Within HSE06, Ti on Hf's site next to Zr on Hf's site in monoclinic HfO2 (P21/c) (charge -2, spin 1, about C1 symmetry, nucleus: Hf with 7 O at 2.05 to 2.27 Å, 3.39 Å from the atom with the most spin) (remark: hardly checked against measurements for such a metal; the isotropic part lacks core polarization) is found to have an isotropic component of the ¹⁷⁷Hf hyperfine tensor of 2.67 MHz and a ¹⁷⁷Hf anisotropic hyperfine parameter b (A∥ = a + 2b) of -0.07 MHz.